Simulation summary

monoclinic BaAg2TiF8 [P2/m, monoclinic], -0.75% biaxial strain parallel to (100) / r²SCAN / lowest optical phonon frequency at Γ (imaginary shown as negative) 42.59 cm⁻¹ / direction-averaged optical dielectric constant 2.776 / mean long-wavelength refractive index 1.666
3R-MoSe2, +2.4% biaxial strain parallel to (0001) / CHGNet 0.3.0+D3(BJ) (machine-learned potential) / volume 20.2 A^3/atom
Cu2HgSiS4 [I-42m] / GGA-PBEsol / electron effective mass 0.13 m_e
SrNi2B2N [I4/mmm] / SevenNet-0 (machine-learned potential) / modulus of rigidity (Hill average) 47.52 GPa / Young's modulus (Voigt–Reuss–Hill average) 130.3 GPa / elastic stiffness c11 200.8 GPa / elastic stiffness c12 147.8 GPa / elastic stiffness c13 134.3 GPa / elastic stiffness c33 291.2 GPa
ZrNi2P2 [I4/mmm] / HSE12s / DOS within ~0.2 eV of EF 0.174 states/eV per atom
tetragonal Hg4Ag3 [I4/mmm, tetragonal] / GGA-PBEsol / volume 19.4 A^3/atom
NbMo3C2N2 [P-3m1] / RPA@r2SCAN (remark: doubtful: it includes the strain energy of another functional's geometry) / E_form -0.36 eV per atom
cubic ScPtPdIn [F-43m, cubic] / HSE / volume 17.5 A^3/atom